Ni5Cu2Zn4 in P-1 was studied in r2SCAN meta-GGA, where its mean Bader basin volume (Ni) equals 11.7 Å³, its mean Bader basin volume (Cu) equals 11.3 Å³ and its mean Bader basin volume (Zn) equals 11.3 Å³. Ag5OF5 in C2/m was studied in r2SCAN meta-GGA, where its resistivity times mean free path along worst axis equals 199 ×10⁻¹⁶ Ω m². CaCu2O2 in I41/amd was studied in r2SCAN meta-GGA, where its quadrupole coupling size (Cu) equals 50.7 MHz, its highest NQR line (Cu) equals 26.3 MHz, its field gradient Vzz (O) equals -2.86 ×10²¹ V/m², its field gradient's asymmetry (O) equals 0.20, its quadrupole coupling size (O) equals 1.77 MHz and its highest NQR line (O) equals 0.527 MHz. Y6PTe5 in C2/m was studied in r2SCAN+rVV10, where its mean interband ε2 from 800 to 2500 nm equals 24. TlSrInF6 in Imma was studied in r2SCAN shifted to the HSE06 gap, where its refractive index at 589 nm (along a) equals 1.59, its refractive index at 589 nm (along b) equals 1.57 and its refractive index at 589 nm (along c) equals 1.59. Within r2SCAN meta-GGA, KTl3F6 in I4/m is found to have an electron density of states mass of 1.8 m_e, an effective density of conduction states at 300 K of 6.2e+19 per cm³, a distance to the next conduction band of 1.22 eV, a hole mass of 2.2 m_e, a hole density of states mass of 3.6 m_e and an effective density of valence states at 300 K of 1.7e+20 per cm³. Within r2SCAN+U, SrNiF4 in I4/mcm is found to have a volume of 14.1 Å³ per atom. RbCoTaS3 in P21/m was studied in r2SCAN meta-GGA, where its site moments (Co) equals 1.48 μB and its site moments (Ta) equals -0.20 μB.